Si11C (No. 25), Bi-for-Si substitution (site 5 of 7), 1 of 44 replaced / HSE06 (remark: doubtful: it includes the strain energy of another functional's geometry) / substitution energy: 1.7 eV
Y4As3Sb (No. 65), neutral Y vacancy (next to 5 As and 1 Sb), periodic cell with 32 atoms / rMS-RPBEl / D(E) averaged from about 0.4 eV below to about 0.4 eV above EF: 0.298 states/eV per atom
Ga3AlSeTe5(010) (No. 8), d_slab = 4.1 Å / LDA / valence band maximum below the vacuum level: 5.6 eV
CeCoGeH, film with its surfaces parallel to the (100) planes, ~10 Å thick, outermost Ce replaced by La / r2SCAN / vacuum work function: 3.1 eV
FeCoAl2 (No. 123) / PBEsol / D(E) averaged from about 0.4 eV below to about 0.4 eV above EF: 0.774 states/eV per atom / DOS spin polarization near EF: -34.56 % / largest local magnetic moment (spin contribution): 0.524 μB
TiSi4TaC6 (No. 156), neutral C vacancy (site 4 of 6), periodic cell with 48 atoms / r²SCAN+SOC / D(E) averaged from about 0.4 eV below to about 0.4 eV above EF: 0.202 states/eV per atom
Ta3V2CN4 (P-6m2), neutral C-on-N antisite (next to 6 Ta), 40-atom cell / PBEsol+DMFT / max. long-lived d moment (PM state): 0.237 μB / largest unscreened (instantaneous) d-shell local moment: 1.728 μB
Ca6SnGeO2 (No. 51) / r2SCAN / formation energy from the elements: -1.8 eV/atom
Sc3MoN4 (No. 13) / PET-OMAD-S (machine-learned potential) / B0: 243 GPa
CdHg4Te5 (No. 44) / SevenNet-l3i5+D3(BJ) (machine-learned potential) / minimum optical phonon frequency ω_min at the Γ point (imaginary modes negative): 10.23 cm-1
VFe6Ga (P4/mmm), Zn substituting for Ga, 1 in 4 / r²SCAN+rVV10 (remark: doubtful) / D(E) averaged from about 0.4 eV below to about 0.4 eV above EF: 0.576 states/eV per atom / DOS spin polarization near EF: -25.69 % / total magnetic moment per cell: 52.27 μB / largest local magnetic moment (spin contribution): 2.699 μB
VHf2Se4S2 (No. 12) / LDA / net spin moment: 0.1 μ_B/atom